We ran PET-OMat-S (machine-learned potential) on Co2FeRuSc2Zr2 [I4mm, No. 107] (+2.4% isotropic strain within the (001) plane) (remark: without LO-TO splitting) and found that its highest optical phonon frequency at Γ is 300 cm⁻¹. When CRu3Ti [Pm-3m, No. 221] is calculated with r2SCAN (remark: without LO-TO splitting), the highest optical phonon frequency at Γ is 563 cm⁻¹. When GeLi2Se4Th [P2/m, No. 10] (using the Li2ThSnSe4 cell parameters) is calculated with PBEsol (remark: without LO-TO splitting), the highest optical phonon frequency at Γ is 237 cm⁻¹. When Li3N [Pm-3m, No. 221] is calculated with rev-vdW-DF2 (remark: without LO-TO splitting), the highest optical phonon frequency at Γ is 670 cm⁻¹. When BaLa2Ru [R3m] is calculated with r2SCAN (remark: without LO-TO splitting), the highest optical phonon frequency at Γ is 133 cm⁻¹. We ran r2SCAN on GeSi3C3Sn [Amm2] (remark: without LO-TO splitting) and found that its highest optical phonon frequency at Γ is 761 cm⁻¹. We ran r2SCAN on C2Ge5HfSi6 [R3m, No. 160] (remark: without LO-TO splitting) and found that its highest optical phonon frequency at Γ is 721 cm⁻¹. We ran PBEsol on NbRuTa2 [P4/mmm, No. 123] (-2.25% (100) biaxial strain, out-of-plane dimension fixed) (remark: without LO-TO splitting) and found that its highest optical phonon frequency at Γ is 277 cm⁻¹.